BaRh6B4 in P6/mmm, (30-31) surface
functional: r2SCAN
surface formation energy: 1.65 J/m^2

Ca3Fe4V6O24(011) surface in No. 2
functional: r²SCAN+U
surface formation energy: 0.60 J/m^2

Hf4GeC2(023) surface in No. 63
functional: r²SCAN+rVV10
surface formation energy: 2.41 J/m^2

Cs3Au2(301) surface in No. 62
functional: r2SCAN
surface formation energy: 0.16 J/m^2

Y4Ni3Bi8(111) surface in No. 111, non-spin-polarized
functional: r²SCAN+rVV10
surface formation energy: 0.90 J/m^2

ScNi4Zn(110) surface in No. 216, non-spin-polarized
functional: RPBE
surface formation energy: 1.69 J/m^2

Sc12Co6In(100) surface in No. 204
functional: r2SCAN
surface formation energy: 1.46 J/m^2

BiPd2Te3(10-12) surface in No. 164
functional: r2SCAN
surface formation energy: 0.36 J/m^2

AlZr4N3(10-11) surface in No. 194
functional: r2SCAN
surface formation energy: 2.00 J/m^2

TaW3B4 in Pmm2, (001) surface
functional: r2SCAN
surface formation energy: 2.82 J/m^2

HfTa2Te6(0001) surface in No. 162
functional: r²SCAN+rVV10
surface formation energy: 0.20 J/m^2

LaCoSb2 in P4/nmm, (100) surface
functional: r²SCAN+rVV10
surface formation energy: 1.12 J/m^2

Pd5Al3(116) surface in No. 139
functional: r2SCAN
remark: perhaps lowered by a distortion
surface formation energy: 1.48 J/m^2

SrTi2O5(001) surface in No. 59
functional: r2SCAN
surface formation energy: 0.83 J/m^2

Y2N(10-17) surface in No. 166
functional: r2SCAN
surface formation energy: 1.13 J/m^2

Cs16SF15(100) surface in No. 225
functional: r2SCAN
remark: perhaps lowered by a distortion
surface formation energy: 0.18 J/m^2

pentaniobium trisilicide (Nb5Si3) in No. 140, (103) face
functional: r2SCAN
surface formation energy: 2.70 J/m^2

In31RuTe16S32(110) surface in No. 8
functional: r²SCAN+rVV10
remark: may be polar
surface formation energy: 0.53 J/m^2

Mg2PN3(100) surface in No. 36
functional: r2SCAN
surface formation energy: 1.52 J/m^2

RhAu4(101) surface in No. 87
functional: r²SCAN+rVV10
surface formation energy: 1.74 J/m^2

Dy2Rh3Si5(12-1) surface in No. 15
functional: r2SCAN
surface formation energy: 1.66 J/m^2

Zr2Ru5SiB2(311) surface in No. 127
functional: r2SCAN
surface formation energy: 2.68 J/m^2

Cu5Au6(031) surface in No. 71
functional: LDA
surface formation energy: 1.45 J/m^2

Cu15Au4Ge in P4/mmm, (112) surface
functional: r2SCAN
surface formation energy: 1.44 J/m^2